Computed values

MoTaW6 (space group P4/mmm, No. 123) | r2SCAN | absorption of a small sphere in water (400 to 700 nm): 11 μm²/μm³ | absorption of a small sphere in water (700 to 1350 nm): 4.6 μm²/μm³